DFT results

Formula  Symmetry  System  Method  Remark  Result
diamond cubic Si  Fd-3m  Ge on Si's site next to a vacancy of Si, charge -1, spin 3/2, about C3v symmetry, nucleus: Si with 4 Si at 2.36 to 2.37 Å, 6.54 Å from the atom with the most spin, mean of 3 alike  DD-PBE0 on HSE06 geometries  the ground state is unsure; the isotropic part lacks core polarization  Fermi-contact hyperfine coupling a for silicon-29 -5.96 MHz; A_dip(²⁹Si) (A∥ = A_iso + 2A_dip) -1.26 MHz
aqueous cleavage of the Ge-Si bond of GeH-Si at a corner of a ten-atom cage cut from silicon and capped with H, as on a (111) face, with Si elsewhere (a cluster model of SiGe) by water  -  in neat water with 3 additional explicit waters, direct route without adduct formation  B3LYP-D4/C-PCM  this method missed its lab check; ωB97M-V's barriers for Ge and SiGe are far above those from measured etch rates  ΔG at 25 °C from the lower to the upper of the two points defining the ωB97M-V barrier 203.8 kJ/mol
N-doped 2H-MoSe2 (P63/mmc) with 1.56% of Se sites substituted (5.0×10²⁰ cm⁻³)  -  layered bulk, neutral dopants in a periodic supercell, undoped r2SCAN+rVV10 lattice parameters, without SOC  r2SCAN on r2SCAN+rVV10 geometries  not checked against measurements; its carriers are neither clearly free nor bound; the valence band edge is ill-defined  calculated ⟨E⟩ − E_v of the minority-spin impurity band in the bandgap 0.15 eV; calculated low-energy edge of the spin-minority impurity band (IB) in the forbidden gap, measured from the VB top 0.10 eV; calculated upper edge of the minority-spin impurity band in the gap, measured from the valence band maximum 0.23 eV; degree of filling of the minority-spin dopant band in the forbidden gap 9 %; fraction of the minority-spin in-gap impurity band localized on N 12 %; weight on the first coordination shell of N of the minority-spin impurity band (IB) within the bandgap 14 %
GaAl7N8  Cm  interstitial Co, an ordered alloy  HSE06  a lower state may be missing; less sure for a partly filled d or f shell; a charge may not be stable; the host's gap may be too narrow; this method missed its lab check  (3+/2+) charge transition level above the VBM 0.16 eV; (3+/2+) charge transition level below the CBM 5.07 eV
reaction Al(C2H5)3Cl* + ScCp2* → Sc(C2H5)Cp2* + Al(C2H5)2Cl* on Al/Sc-terminated Al3Sc(111)  -  -  harmonic transition-state theory on optB88-vdW//rev-vdW-DF2  the same calculation in rev-vdW-DF2 missed its lab check on barriers; close to its periodic image, so may depend on the cell's size; only an estimate, as no saddle converged  log10 of the forward reaction rate per site in s⁻¹ at unit coverages and 200 °C 3.4; log10 of the forward reaction rate per site in s⁻¹ at unit coverages and 300 °C 4.6; log10 of the forward reaction rate per site in s⁻¹ at unit coverages and 400 °C 5.4; log10 of the reverse rate constant in s⁻¹ at 300 °C, per site at unit coverages 3.7
4H-CSi  #186  B incorporated on the C sublattice, 4H polytype, charge 0, spin 1/2, on the quasi-cubic site of C, about C1 symmetry, nucleus: B with 4 Si at 1.92 to 1.99 Å, part of the defect and with the most spin  r2SCAN on HSE06 geometries  -  C_Q(¹¹B) 1.77 MHz; site spin magnetisation (Voronoi-cell integration) 0.294 electrons
gas-phase dissociative ionization e⁻ + HfCp2Br2 → HfCp2Br⁺ + Br + 2 e⁻  -  -  r2SCAN-D4//ωB97X-D3(BJ)  not checked against measurements  reaction threshold energy from thermochemistry at 0 K 9.93 eV
gas-phase reaction NiHI → Ni + HI  -  -  r2SCAN-D4//PBE0-D3(BJ)  not checked against measurements; spin-orbit coupling is treated only roughly; a ground state's spin is unsure  reaction enthalpy at 298 K 227.9 kJ/mol
Mo(cyclo[C(CH2CH2)CHCHCHCH])(EtCp) adsorbed on Mo(110)  -  -  optB88-vdW//rev-vdW-DF2  the same calculation in rev-vdW-DF2 missed its lab check  formation energy relative to Mo(s), CH4(g) and H2(g) 10.68 eV
reaction SiBr* → Br* + Si* on Si-terminated hexagonal MoSi2(10-11)  -  -  RPBE//rev-vdW-DF2  not checked against measurements; the surface itself rearranges  Δ_rE for separately adsorbed species -0.06 eV
tetragonal SrTiO3  I4/mcm  Al on Ti's site, charge +1, spin 1, about C1 symmetry, nucleus: Al with 6 O at 1.87 to 1.94 Å, part of the defect, 1.94 Å from the atom with the most spin  PBEsol on HSE06 geometries  some of the distortion may be the host's own; the isotropic part lacks core polarization  ²⁷Al isotropic hyperfine coupling constant -13.6 MHz; b(²⁷Al) = (A_∥ − A_iso)/2 0.05 MHz
a-Ga-Zn-O (cation ratio Ga:Zn = 1:2)  -  Zn atom (bonded to 4 O; 3.97 Å from the defect) (the higher in coupling of 2 such) at an O vacancy holding one H (charge -1; as H on metal; the missing O was bonded to 2 Ga and 1 Zn; nearest metals Ga at 1.6 Å, Ga at 1.7 Å, Zn at 2.1 Å, Zn at 2.6 Å and Zn at 3.5 Å)  HSE06 on r2SCAN geometries  such values missed their lab check; a learned potential made the glass; metals trap two of the electrons, and in HSE06 such forms are almost never as stable as charge +1  C_Q(⁶⁷Zn) 30.8 MHz
conversion of HBr + W(O)2(OH)(OW(O)2(OH)) to W(O)2Br(OH) + W(O)2(OH)2 in water  -  non-ionized species at 1 mol·L⁻¹ in pure water, solvent not modeled explicitly  LC-ωPBE-D3(BJ)/SMD//B3LYP-D4  checked against only a few measurements  reaction free energy at 25 °C 3.7 kJ/mol
β-phase Ga2O3(010) surface after hydroxylation, with areal densities of 5.8 nm⁻² for terminal OH and 5.8 nm⁻² for bridging OH  -  reaction O-H* + ZnCl2 → O-ZnCl* + HCl (first ligand exchange), 1.37 nm² simulation cell  RPBE//r2SCAN+rVV10  r2SCAN+rVV10 missed its lab check on barriers; a higher saddle may lie on the way; a lower path may exist; the saddle covers only a later part of the step  E_a from the start of the path 1.03 eV; apparent activation energy (TS relative to the separated reactants) 1.00 eV; reverse activation barrier measured from the adsorbed final state 1.15 eV
gaseous SiCpMe2  -  name: (cyclopentadienyl)dimethylsilicon  ωB97X-D3(BJ)  -  net Hirshfeld charge on the Si atom 0.28 e; Hirshfeld charge of the cyclopentadienyl ligand -0.11 e; charge per CH3 ligand (Hirshfeld) -0.09 e; unpaired spin population on silicon from Hirshfeld analysis 0.73; Hirshfeld α − β electron population of the cyclopentadienyl ligand 0.10; Hirshfeld spin population per CH3 ligand 0.08
gaseous IrCl4⁺  -  singlet, cation of: iridium tetrachloride  ωB97M-V//ωB97X-D3(BJ)  -  E_el(S = 1) − E_el(S = 0) 0.48 eV
gas-phase dissociative ionization e⁻ + Mo(MeCp)(CO)(NO) → Mo(CO)(NO)⁺ + MeCp + 2 e⁻  -  -  B2GP-PLYP-D3(BJ)//ωB97X-D3(BJ)  not checked against measurements; the double hybrid and the other functionals disagree  reaction threshold energy from thermochemistry at 0 K 12.84 eV
the aqueous cleavage of the Ge-O bond of GeCl2(OH)-OGeH3 (a cluster model of GeO2) by H2O2 (keeping its O-O bond)  -  3 further explicit waters, etchant at 1 mol/L, associative path  ωB97M-V/SMD//B3LYP-D4  this method missed its lab check; in ωB97M-V/SMD it lies below a neighboring minimum, so is no barrier from that side  ΔG at 25 °C from the separated reactants to the first transition state (Ge–O bond formation with hydrogen transfer) 34.4 kJ/mol; Gibbs energy ΔG of transition state 2 (transfer of hydrogen) relative to the infinitely separated reactants at 25 °C 39.8 kJ/mol
one bismuth atom on an unsupported 1T-TiS2 monolayer with two sulfur vacancies, one on each side, at the closest possible distance  -  -  rev-vdW-DF2 on r2SCAN+rVV10 geometries  not checked against measurements; the empty opening is metastable; assumes that the spin changes freely  cross-layer diffusion barrier starting at the landing site 1.38 eV
[Ga(H2O)6]³⁺ + C7H6N2 ⇌ [Ga(C7H6N2)(H2O)5]³⁺ + H2O in water  -  ligand, in any protonation state: benzimidazole  ωB97M-V/SMD//B3LYP-D4 with no outer waters  this method missed its lab check; the method's mean absolute error on like measurements is 8.1 log units  log₁₀ K_bind (25 °C) 5.3; Δ_rG° at 25 °C -30.0 kJ/mol
a-InGaZnO (In:Ga:Zn = 1:1:2)  -  Ga atom (bonded to 4 O; 3.88 Å from the defect) at an O vacancy (charge +2; the missing O was bonded to 1 In, 1 Ga and 2 Zn; nearest metals Zn at 1.7 Å, In at 2.3 Å, Ga at 2.5 Å, Zn at 3.1 Å and Zn at 3.3 Å)  HSE06 on r2SCAN geometries  such values missed their lab check; a learned potential made the glass; includes a lasting rearrangement of the glass  gallium-71 quadrupolar coupling C_Q -12.1 MHz
β-Si3N4(0001) with 6.0 NH2 and 6.0 NH per nm²  -  band of the bend of CH bonded to two C and Hf (mixed with the C-C stretch of CH bonded to two C and Hf; the highest in wavenumber of 5 such; 2 modes per cell) at the reacting site after the step N-H* + HfCp(NMe2)3 → N-Hf(C5H5)(NMe2)2* + HNMe2, 1.5 nm² cell  rev-vdW-DF2  not checked against measurements; the product may have lower forms  infrared band strength per cell for out-of-plane polarisation 0.8 km/mol
a-InGaZnO4  -  Zn atom (neighbours O at 2.04, 2.07, 2.08 and 2.11 Å; H at 1.71 Å; nearest metal Zn at 2.66 Å; 1.71 Å from the defect) at interstitial H (charge -1; as H on metal; nearest metals Zn at 1.7 Å, In at 1.9 Å, Zn at 2.4 Å, In at 3.1 Å and Ga at 3.5 Å)  LAK ΔSCF on r2SCAN geometries  not checked against measurements; a learned potential made the glass; usually not the lowest form at this charge; without the cell's charged background, about 0.2 eV higher per unit of positive charge  E_B(Zn 2p) − ⟨E_B(Zn 2p, defect-free film)⟩ -0.09 eV
Ca2Pd3Ge  R-3m  r2SCAN structure  r2SCAN+SOC  -  average Fermi velocity 7.20 ×10⁵ m/s